Simulation summary

Crystal, Case, Method, Remark, Result
α-cristobalite SiO2(101) with 4.9 Si-CH3 per nm², "etch step (*O)3Si(CH3) + H2O(g) → (*O)3Si(OH) + CH4(g) (H2O replacing CH3), cell area 1.63 nm²", rev-vdW-DF2//r²SCAN+rVV10, r2SCAN+rVV10 missed its lab check on barriers, "intrinsic activation barrier (referenced to the adsorbed reactants) 2.23 eV; ΔE‡ measured from the separated reactants 1.90 eV; reverse barrier from the adsorbed products 3.08 eV; maximum energy increase from any state to any later state along the reaction path, counting desorption 2.23 eV"
Si(001)-2x1:Cl, "reaction H2(g) + Cl* → H* + HCl(g) (exchange with a surface group; the two bonds swap partners) at a surface Si atom, 2.36 nm² supercell", ωB97M-V//r²SCAN+rVV10, not checked against measurements, transition-state energy relative to the adsorbed state 2.08 eV; apparent barrier referenced to separated reactants 2.04 eV; reverse barrier from the adsorbed products 1.45 eV
(0001) face of beta-Si3N4 carrying 6.0 NH2 and 6.0 NH groups per square nanometer, "etch step (*N)2(*NH)SiF + NH3(g) → (*N)2SiF(NH2)···*NH2 (NH3 adding across the Si-N back bond (to *NH)), cell area 1.50 nm²", r²SCAN+rVV10, this method missed its lab check on barriers; a higher saddle may lie on the way, intrinsic activation barrier (referenced to the adsorbed reactants) 2.25 eV; ΔE‡ measured from the separated reactants 1.91 eV; reverse activation barrier 0.63 eV
"Si0.5Ge0.5(100)-(2×1), with one H on each dimer atom", "etch step (*Ge)GeH3 + H(g) → *Ge• + GeH4(g) (H• breaking the last Ge-Ge back bond; once the site has reacted with 2 H2), 1.22 nm² cell", r²SCAN+rVV10, this method missed its lab check on barriers; no saddle was found; one random arrangement of the alloy; semilocal DFT tends to lower or remove radicals' barriers, activation energy referenced to the starting configuration of the path 0.00 eV
H-covered 4H-SiC(000-1) with bilayer steps, "reaction SiH2(g) + H* → SiH3* (insertion in a surface bond) at a surface Si atom at a step's edge, 2.62 nm² cell", ωB97M-V//r²SCAN+rVV10, not checked against measurements, transition-state energy relative to the adsorbed state 0.33 eV; barrier for the reverse reaction 1.68 eV